DFT results

formula  case  functional  remark  ΔEFS vs. DB⁰ + H2O(g) [eV]
dangling bond of C3≡Si• type near the SiO2/4H-SiC(1-100) interface  0.2 Å into the 4H-SiC from interface 1, total charge 0, reaction: Si• + H2O → Si-OH + H  DFT (r2SCAN)  one path at one site in one model; the products have a lower arrangement; not checked against measurements  0.05